Calculated properties

Sc₂CoIn₈ (space group P4/mmm, tetragonal) was studied in r2SCAN, where its spin polarization of the current (negative for minority spin) equals 0.00 %, its lowest Drude plasma frequency in any crystal direction equals 3.03 eV, its plasma frequency maximized over polarization directions equals 4.73 eV, its ρλ figure of merit equals 18.5 10⁻¹⁶ Ω m², its ρλ figure of merit along the optimum axis equals 15.5 10⁻¹⁶ Ω m² and its product of bulk resistivity and mean free path along the least favourable axis equals 30.2 10⁻¹⁶ Ω m². InSn₂S₄ (space group C2/m, monoclinic) was studied in r2SCAN+rVV10, where its spin polarization of the current (negative for minority spin) equals 0.00 %, its vF (rms) equals 4.37 10⁵ m/s, its lowest Drude plasma frequency in any crystal direction equals 1.63 eV, its ρλ figure of merit equals 39.7 10⁻¹⁶ Ω m², its ρλ figure of merit along the optimum axis equals 21.2 10⁻¹⁶ Ω m² and its product of bulk resistivity and mean free path along the least favourable axis equals 83.8 10⁻¹⁶ Ω m². Within r2SCAN, YAgSb₂ (space group P4/nmm, tetragonal) is found to have a spin polarization of the current (negative for minority spin) of 0.00 %, a lowest Drude plasma frequency in any crystal direction of 1.93 eV, a plasma frequency maximized over polarization directions of 5.33 eV, a ρλ figure of merit of 23.6 10⁻¹⁶ Ω m², a ρλ figure of merit along the optimum axis of 17.6 10⁻¹⁶ Ω m² and a product of bulk resistivity and mean free path along the least favourable axis of 75.7 10⁻¹⁶ Ω m². Within r2SCAN, Y₂C₃ (space group I4̄3d, cubic) is found to have a spin polarization of the current (negative for minority spin) of 0.00 %, a lowest Drude plasma frequency in any crystal direction of 1.35 eV, a plasma frequency maximized over polarization directions of 1.35 eV, a ρλ figure of merit of 55.8 10⁻¹⁶ Ω m², a ρλ figure of merit along the optimum axis of 55.8 10⁻¹⁶ Ω m² and a product of bulk resistivity and mean free path along the least favourable axis of 55.8 10⁻¹⁶ Ω m². Within r2SCAN, Ta2CN (space group P4/mmm) is found to have a spin polarization of the current (negative for minority spin) of 0.00 %, a lowest Drude plasma frequency in any crystal direction of 9.22 eV, a plasma frequency maximized over polarization directions of 9.47 eV, a ρλ figure of merit of 5.7 10⁻¹⁶ Ω m², a ρλ figure of merit along the optimum axis of 5.7 10⁻¹⁶ Ω m² and a product of bulk resistivity and mean free path along the least favourable axis of 5.7 10⁻¹⁶ Ω m². Pb2BiTe2Se2 (space group C2/m) was studied in r2SCAN+rVV10, where its spin polarization of the current (negative for minority spin) equals 0.00 %, its vF (rms) equals 4.47 10⁵ m/s, its lowest Drude plasma frequency in any crystal direction equals 0.80 eV, its ρλ figure of merit equals 49.2 10⁻¹⁶ Ω m², its ρλ figure of merit along the optimum axis equals 33.4 10⁻¹⁶ Ω m² and its product of bulk resistivity and mean free path along the least favourable axis equals 298.2 10⁻¹⁶ Ω m². Within r2SCAN, Cr3S4-type FeTi₂S₄ (space group C2/m, monoclinic) is found to have a spin polarization of the current (negative for minority spin) of -43 %. Zr₄CN₃ (space group R3̄m, rhombohedral) was studied in r2SCAN, where its spin polarization of the current (negative for minority spin) equals 0.00 %, its lowest Drude plasma frequency in any crystal direction equals 5.97 eV, its plasma frequency maximized over polarization directions equals 7.26 eV, its ρλ figure of merit equals 9.6 10⁻¹⁶ Ω m², its ρλ figure of merit along the optimum axis equals 8.6 10⁻¹⁶ Ω m² and its product of bulk resistivity and mean free path along the least favourable axis equals 12.2 10⁻¹⁶ Ω m². Ca₂Ta₁₅O₃₂ (space group R3̄, rhombohedral) was studied in r2SCAN, where its spin polarization of the current (negative for minority spin) equals 0.00 %, its lowest Drude plasma frequency in any crystal direction equals 0.55 eV, its plasma frequency maximized over polarization directions equals 0.60 eV, its ρλ figure of merit equals 122.9 10⁻¹⁶ Ω m², its ρλ figure of merit along the optimum axis equals 116.5 10⁻¹⁶ Ω m² and its product of bulk resistivity and mean free path along the least favourable axis equals 138.1 10⁻¹⁶ Ω m². TiV2C (space group Cmcm) was studied in r2SCAN, where its spin polarization of the current (negative for minority spin) equals 0.00 %, its lowest Drude plasma frequency in any crystal direction equals 2.64 eV, its plasma frequency maximized over polarization directions equals 3.59 eV, its ρλ figure of merit equals 13.1 10⁻¹⁶ Ω m², its ρλ figure of merit along the optimum axis equals 10.3 10⁻¹⁶ Ω m² and its product of bulk resistivity and mean free path along the least favourable axis equals 21.0 10⁻¹⁶ Ω m². SbTe2 (space group P-3m1) was studied in r2SCAN, where its spin polarization of the current (negative for minority spin) equals 0.00 %, its lowest Drude plasma frequency in any crystal direction equals 6.94 eV, its plasma frequency maximized over polarization directions equals 8.13 eV, its ρλ figure of merit equals 10.1 10⁻¹⁶ Ω m², its ρλ figure of merit along the optimum axis equals 8.6 10⁻¹⁶ Ω m² and its product of bulk resistivity and mean free path along the least favourable axis equals 11.0 10⁻¹⁶ Ω m². Ta₄Ru (space group R3̄m, rhombohedral) was studied in r2SCAN, where its spin polarization of the current (negative for minority spin) equals 0.00 %, its lowest Drude plasma frequency in any crystal direction equals 4.67 eV, its plasma frequency maximized over polarization directions equals 5.44 eV, its ρλ figure of merit equals 11.6 10⁻¹⁶ Ω m², its ρλ figure of merit along the optimum axis equals 10.7 10⁻¹⁶ Ω m² and its product of bulk resistivity and mean free path along the least favourable axis equals 14.1 10⁻¹⁶ Ω m². HoCu2Ge2 (space group I4/mmm) was studied in r2SCAN+rVV10, where its spin polarization of the current (negative for minority spin) equals 0.00 %, its vF (rms) equals 8.22 10⁵ m/s, its lowest Drude plasma frequency in any crystal direction equals 4.33 eV, its ρλ figure of merit equals 18.7 10⁻¹⁶ Ω m², its ρλ figure of merit along the optimum axis equals 18.7 10⁻¹⁶ Ω m² and its product of bulk resistivity and mean free path along the least favourable axis equals 18.9 10⁻¹⁶ Ω m². Y2TiAl3 (space group R-3m) was studied in r2SCAN, where its spin polarization of the current (negative for minority spin) equals 0.00 %, its lowest Drude plasma frequency in any crystal direction equals 1.47 eV, its plasma frequency maximized over polarization directions equals 1.59 eV, its ρλ figure of merit equals 60.0 10⁻¹⁶ Ω m², its ρλ figure of merit along the optimum axis equals 57.7 10⁻¹⁶ Ω m² and its product of bulk resistivity and mean free path along the least favourable axis equals 65.2 10⁻¹⁶ Ω m². Within r2SCAN, WC-type MoN (space group P-6m2) is found to have a spin polarization of the current (negative for minority spin) of 0.00 %, a lowest Drude plasma frequency in any crystal direction of 7.36 eV, a plasma frequency maximized over polarization directions of 8.67 eV, a ρλ figure of merit of 5.5 10⁻¹⁶ Ω m², a ρλ figure of merit along the optimum axis of 4.5 10⁻¹⁶ Ω m² and a product of bulk resistivity and mean free path along the least favourable axis of 6.1 10⁻¹⁶ Ω m². SrAl₃ (space group P6₃/mmc, hexagonal) was studied in r2SCAN, where its spin polarization of the current (negative for minority spin) equals 0.00 %, its lowest Drude plasma frequency in any crystal direction equals 3.87 eV, its plasma frequency maximized over polarization directions equals 4.22 eV, its ρλ figure of merit equals 18.9 10⁻¹⁶ Ω m², its ρλ figure of merit along the optimum axis equals 18.8 10⁻¹⁶ Ω m² and its product of bulk resistivity and mean free path along the least favourable axis equals 18.9 10⁻¹⁶ Ω m². Within r2SCAN, Y₅AlS₄ (space group I4/m, tetragonal) is found to have a spin polarization of the current (negative for minority spin) of 0.00 %, a lowest Drude plasma frequency in any crystal direction of 3.45 eV, a plasma frequency maximized over polarization directions of 4.28 eV, a ρλ figure of merit of 23.0 10⁻¹⁶ Ω m², a ρλ figure of merit along the optimum axis of 18.1 10⁻¹⁶ Ω m² and a product of bulk resistivity and mean free path along the least favourable axis of 26.6 10⁻¹⁶ Ω m². Within r2SCAN+rVV10, HgIn₄Te₂Se (space group P2/m, monoclinic) is found to have a spin polarization of the current (negative for minority spin) of 0.00 %, a vF (rms) of 6.70 10⁵ m/s, a lowest Drude plasma frequency in any crystal direction of 3.76 eV, a ρλ figure of merit of 22.1 10⁻¹⁶ Ω m², a ρλ figure of merit along the optimum axis of 19.6 10⁻¹⁶ Ω m² and a product of bulk resistivity and mean free path along the least favourable axis of 23.9 10⁻¹⁶ Ω m². Mo₃Ni (space group Pm3̄n, cubic) was studied in r2SCAN, where its spin polarization of the current (negative for minority spin) equals 0.00 %, its lowest Drude plasma frequency in any crystal direction equals 4.92 eV, its plasma frequency maximized over polarization directions equals 4.92 eV, its ρλ figure of merit equals 8.4 10⁻¹⁶ Ω m², its ρλ figure of merit along the optimum axis equals 8.4 10⁻¹⁶ Ω m² and its product of bulk resistivity and mean free path along the least favourable axis equals 8.4 10⁻¹⁶ Ω m². Within r2SCAN, TiWNi₆ (space group Pmm2, orthorhombic) is found to have a spin polarization of the current (negative for minority spin) of 0.00 %, a lowest Drude plasma frequency in any crystal direction of 2.68 eV, a plasma frequency maximized over polarization directions of 3.66 eV, a ρλ figure of merit of 13.5 10⁻¹⁶ Ω m², a ρλ figure of merit along the optimum axis of 10.7 10⁻¹⁶ Ω m² and a product of bulk resistivity and mean free path along the least favourable axis of 22.0 10⁻¹⁶ Ω m². maslovite (BiPtTe) was studied in r2SCAN+rVV10, where its spin polarization of the current (negative for minority spin) equals 0.00 %, its vF (rms) equals 5.72 10⁵ m/s, its lowest Drude plasma frequency in any crystal direction equals 3.90 eV, its ρλ figure of merit equals 19.5 10⁻¹⁶ Ω m², its ρλ figure of merit along the optimum axis equals 19.5 10⁻¹⁶ Ω m² and its product of bulk resistivity and mean free path along the least favourable axis equals 19.5 10⁻¹⁶ Ω m². Within r2SCAN+rVV10, CuNbTe₂ (space group P2₁/m, monoclinic) is found to have a spin polarization of the current (negative for minority spin) of 0.00 %, a vF (rms) of 3.27 10⁵ m/s, a lowest Drude plasma frequency in any crystal direction of 1.46 eV, a ρλ figure of merit of 41.5 10⁻¹⁶ Ω m², a ρλ figure of merit along the optimum axis of 28.4 10⁻¹⁶ Ω m² and a product of bulk resistivity and mean free path along the least favourable axis of 69.5 10⁻¹⁶ Ω m². V₂NiGa (space group Immm, orthorhombic) was studied in r2SCAN, where its spin polarization of the current (negative for minority spin) equals 0.00 %, its lowest Drude plasma frequency in any crystal direction equals 2.51 eV, its plasma frequency maximized over polarization directions equals 4.64 eV, its ρλ figure of merit equals 12.7 10⁻¹⁶ Ω m², its ρλ figure of merit along the optimum axis equals 8.2 10⁻¹⁶ Ω m² and its product of bulk resistivity and mean free path along the least favourable axis equals 34.7 10⁻¹⁶ Ω m². Within r2SCAN, Ba4PbBi3O12 (space group C2/m) is found to have a spin polarization of the current (negative for minority spin) of 0.00 %, a lowest Drude plasma frequency in any crystal direction of 1.94 eV, a plasma frequency maximized over polarization directions of 2.84 eV, a ρλ figure of merit of 58.3 10⁻¹⁶ Ω m², a ρλ figure of merit along the optimum axis of 42.3 10⁻¹⁶ Ω m² and a product of bulk resistivity and mean free path along the least favourable axis of 82.5 10⁻¹⁶ Ω m². Within r2SCAN, Y2S (space group P4/nmm) is found to have a spin polarization of the current (negative for minority spin) of 0.00 %, a lowest Drude plasma frequency in any crystal direction of 1.10 eV, a plasma frequency maximized over polarization directions of 2.92 eV, a ρλ figure of merit of 35.8 10⁻¹⁶ Ω m², a ρλ figure of merit along the optimum axis of 25.6 10⁻¹⁶ Ω m² and a product of bulk resistivity and mean free path along the least favourable axis of 178.9 10⁻¹⁶ Ω m². Within r2SCAN, C15 SrPt₂ is found to have a spin polarization of the current (negative for minority spin) of 0.00 %, a lowest Drude plasma frequency in any crystal direction of 4.44 eV, a plasma frequency maximized over polarization directions of 4.44 eV, a ρλ figure of merit of 12.8 10⁻¹⁶ Ω m², a ρλ figure of merit along the optimum axis of 12.8 10⁻¹⁶ Ω m² and a product of bulk resistivity and mean free path along the least favourable axis of 12.8 10⁻¹⁶ Ω m². Within r2SCAN+rVV10, Ta₂S₃ (space group P2₁/m, monoclinic) is found to have a spin polarization of the current (negative for minority spin) of 0.00 %, a vF (rms) of 2.84 10⁵ m/s, a lowest Drude plasma frequency in any crystal direction of 1.38 eV, a ρλ figure of merit of 28.6 10⁻¹⁶ Ω m², a ρλ figure of merit along the optimum axis of 17.0 10⁻¹⁶ Ω m² and a product of bulk resistivity and mean free path along the least favourable axis of 61.8 10⁻¹⁶ Ω m². Within r2SCAN, Zr₃InH₂ (space group Ama2, orthorhombic) is found to have a spin polarization of the current (negative for minority spin) of 35 %, a lowest Drude plasma frequency in any crystal direction of 3.05 eV, a plasma frequency maximized over polarization directions of 3.32 eV, a ρλ figure of merit of 15.7 10⁻¹⁶ Ω m², a ρλ figure of merit along the optimum axis of 15.2 10⁻¹⁶ Ω m² and a product of bulk resistivity and mean free path along the least favourable axis of 16.8 10⁻¹⁶ Ω m². PdAuTe₄ (space group P2/m, monoclinic) was studied in r2SCAN, where its spin polarization of the current (negative for minority spin) equals 0.00 %, its lowest Drude plasma frequency in any crystal direction equals 3.72 eV, its plasma frequency maximized over polarization directions equals 4.67 eV, its ρλ figure of merit equals 18.2 10⁻¹⁶ Ω m², its ρλ figure of merit along the optimum axis equals 15.5 10⁻¹⁶ Ω m² and its product of bulk resistivity and mean free path along the least favourable axis equals 23.1 10⁻¹⁶ Ω m². TaNb3 (space group Fm-3m) was studied in r2SCAN, where its spin polarization of the current (negative for minority spin) equals 0.00 %, its lowest Drude plasma frequency in any crystal direction equals 8.83 eV, its plasma frequency maximized over polarization directions equals 8.83 eV, its ρλ figure of merit equals 4.2 10⁻¹⁶ Ω m², its ρλ figure of merit along the optimum axis equals 4.2 10⁻¹⁶ Ω m² and its product of bulk resistivity and mean free path along the least favourable axis equals 4.2 10⁻¹⁶ Ω m². Within r2SCAN+rVV10, YPt3Ge (space group P4mm) is found to have a spin polarization of the current (negative for minority spin) of 0.00 %, a vF (rms) of 6.22 10⁵ m/s, a lowest Drude plasma frequency in any crystal direction of 4.39 eV, a ρλ figure of merit of 14.0 10⁻¹⁶ Ω m², a ρλ figure of merit along the optimum axis of 10.2 10⁻¹⁶ Ω m² and a product of bulk resistivity and mean free path along the least favourable axis of 17.1 10⁻¹⁶ Ω m². Sc₆Mg₂N (space group Fm3̄m, cubic) was studied in r2SCAN, where its spin polarization of the current (negative for minority spin) equals 0.00 %, its lowest Drude plasma frequency in any crystal direction equals 1.81 eV, its plasma frequency maximized over polarization directions equals 1.81 eV, its ρλ figure of merit equals 31.6 10⁻¹⁶ Ω m², its ρλ figure of merit along the optimum axis equals 31.6 10⁻¹⁶ Ω m² and its product of bulk resistivity and mean free path along the least favourable axis equals 31.6 10⁻¹⁶ Ω m².